Calculated properties

1. SrGa2Al3 (#12): r²SCAN hyperbolic spectral bandwidth Δ(ħω) 0.00 eV, absorptive part ε_2 of the interband dielectric function averaged from 800 to 2500 nm 46
2. La2Pt4SnGe3 (P-4m2): r²SCAN hyperbolic spectral bandwidth Δ(ħω) 0.00 eV, absorptive part ε_2 of the interband dielectric function averaged from 800 to 2500 nm 29
3. La4Pt2Cu5 (#10): r²SCAN hyperbolic spectral bandwidth Δ(ħω) 0.00 eV, absorptive part ε_2 of the interband dielectric function averaged from 800 to 2500 nm 39
4. YScCu2Ga2 (#164): r²SCAN hyperbolic spectral bandwidth Δ(ħω) 0.00 eV, absorptive part ε_2 of the interband dielectric function averaged from 800 to 2500 nm 34
5. Mg14NiCu (#38): r²SCAN hyperbolic spectral bandwidth Δ(ħω) 0.00 eV, absorptive part ε_2 of the interband dielectric function averaged from 800 to 2500 nm 61
6. ZrTi2 (#63): r²SCAN hyperbolic spectral bandwidth Δ(ħω) 0.00 eV, absorptive part ε_2 of the interband dielectric function averaged from 800 to 2500 nm 46
7. CuAg2Zn3 (#65): r²SCAN hyperbolic spectral bandwidth Δ(ħω) 0.00 eV, absorptive part ε_2 of the interband dielectric function averaged from 800 to 2500 nm 29
8. LaPtCuAl2 (#129): r²SCAN hyperbolic spectral bandwidth Δ(ħω) 0.00 eV, absorptive part ε_2 of the interband dielectric function averaged from 800 to 2500 nm 37